Compound, Symmetry, Case, Method, Remark, Result
amorphous Al0.6Ca0.4O0.79N0.34 on Si, -, -, r2SCAN, a learned potential made the glass; this method failed its lab check, insulator mass density ρ 2.891 g/cm^3; optical dielectric constant of the insulator 3.334
Lu3O6Sc, "R-3, #148", free holes, HSE06 with spin–orbit coupling, -, "Seebeck coefficient (1e+18 cm⁻³ doping, 900 K) 860 μV K⁻¹; Seebeck coefficient (1e+19 cm⁻³ doping, 900 K) 662 μV K⁻¹; Seebeck coefficient (1e+20 cm⁻³ doping, 900 K) 464 μV K⁻¹; Seebeck coefficient (1e+21 cm⁻³ doping, 900 K) 267 μV K⁻¹"
Ba2GaInO5, "Imma, #74", "F incorporated on the O sublattice, 8g position, fractional coordinates 0.25, 0.01, 0.25, growth environment where the defect forms most readily", r2SCAN with HSE06 band edges, further charges may be stable, E_form (EF at midgap) -0.12 eV
SrRhIr2Ga4, R-3m, 193Ir Mössbauer spectrum, r2SCAN, -, quadrupole splitting ΔEQ of Ir 0.09 mm/s
Mn3RhP2, Pmc21, -, r2SCAN with spin–orbit coupling, -, mL(Rh) with spins along the c direction 0.018 Bohr magnetons
La3Au2Ga4, C2/m, -, r2SCAN, -, main component Vzz of the EFG tensor at Au 46.0 ×10²¹ V/m²; asymmetry parameter of the electric field gradient at Au 0.11; size of the Au NMR quadrupolar coupling CQ 608 MHz; highest Au NQR frequency 305 MHz
AuBaGa2, "Cmcm, #63", -, r2SCAN, -, size of the Au NMR quadrupolar coupling CQ 179 MHz; highest Au NQR frequency 102 MHz
InNSr2, "P21/m, #11", -, r2SCAN+rVV10, -, main component Vzz of the EFG tensor at In -8.59 ×10²¹ V/m²; asymmetry parameter of the electric field gradient at In 0.08; size of the In NMR quadrupolar coupling CQ 160 MHz; highest In NQR frequency 26.7 MHz; asymmetry parameter of the electric field gradient at N 0.19